BaAu2P2 [I4/mmm], keeping the BaCu2P2 lattice by PBEsol → density of states N(E) averaged over approximately E_F ± 0.2 eV 0.417 states/eV per atom
CoIr4Zn [P4/mmm], keeping the CoPt4Zn lattice by rVV10 → density of states N(E) averaged over approximately E_F ± 0.2 eV 1.135 states/eV per atom, spin polarisation in the vicinity of the Fermi level -0.72 %, largest local spin magnetic moment μ_spin 1.494 Bohr magnetons, element-resolved orbital moment for the most magnetic element 0.102 Bohr magnetons
AgCuInTe3 [Cm] by LDA → density of states N(E) averaged over approximately E_F ± 0.2 eV 0.451 states/eV per atom
La3LuBiSb3 [Amm2] by r2SCAN → density of states N(E) averaged over approximately E_F ± 0.2 eV 0.091 states/eV per atom
Ca6Sc2O [Fm-3m] by PBEsol → density of states N(E) averaged over approximately E_F ± 0.2 eV 1.860 states/eV per atom, isotropic shear modulus μ (Hill approximation) 9.45 GPa, VRH Young's modulus 25.57 GPa, single-crystal elastic constant C11 33.11 GPa, single-crystal elastic constant C12 26.93 GPa, single-crystal elastic constant C44 19.08 GPa
Sr3Zn4Si2 [C2/m] by SG4 → density of states N(E) averaged over approximately E_F ± 0.2 eV 0.479 states/eV per atom
MnNiCu5 [Cm] by PBEsol (remark: not the ground state) → density of states N(E) averaged over approximately E_F ± 0.2 eV 0.597 states/eV per atom, spin polarisation in the vicinity of the Fermi level -26.65 %, largest local spin magnetic moment μ_spin 3.258 Bohr magnetons
Ba2TcSe4 [I4/mmm] by r2SCAN → density of states N(E) averaged over approximately E_F ± 0.2 eV 0.577 states/eV per atom
Pd6In [R-3], on the lattice of Au6In by HSE06 → density of states N(E) averaged over approximately E_F ± 0.2 eV 0.661 states/eV per atom
Ti3N [P6_322] by r2SCAN-L (remark: doubtful: the average over energy may be far from the value at the Fermi level itself, and can even change the other way) → density of states N(E) averaged over approximately E_F ± 0.2 eV 0.543 states/eV per atom
Re5Ag3 [Cmm2], keeping the Nb5Ag3 lattice by r2SCAN → density of states N(E) averaged over approximately E_F ± 0.2 eV 0.952 states/eV per atom
CrRh [R-3m] by PBEsol (remark: not the ground state; doubtful) → density of states N(E) averaged over approximately E_F ± 0.2 eV 1.198 states/eV per atom, average Fermi velocity 4.071 10⁵ m/s, isotropic shear modulus μ (Hill approximation) 147.4 GPa, VRH Young's modulus 377.7 GPa, ΔE relative to Pmma 138.2 meV per atom, Poisson's ratio ν_H in the Hill approximation 0.281
Nb3Cr2Mo3 [Immm], keeping the Nb3W2Mo3 lattice by LDA → density of states N(E) averaged over approximately E_F ± 0.2 eV 0.613 states/eV per atom
NaAuF4 [P4/mmm] by HSE06 → density of states N(E) averaged over approximately E_F ± 0.2 eV 0.093 states/eV per atom
YRu [Pm-3m] by HSE06 → density of states N(E) averaged over approximately E_F ± 0.2 eV 0.488 states/eV per atom, average Fermi velocity 9.156 10⁵ m/s, isotropic shear modulus μ (Hill approximation) 55.63 GPa, VRH Young's modulus 144.7 GPa, single-crystal elastic constant C11 230.0 GPa, single-crystal elastic constant C12 66.01 GPa
CoB2PbO6 [R-3], keeping the CoB2SnO6 lattice by PBEsol (remark: doubtful: the cells may be in different spin or electronic states, so their differences needn't come from the stated change) → density of states N(E) averaged over approximately E_F ± 0.2 eV 0.421 states/eV per atom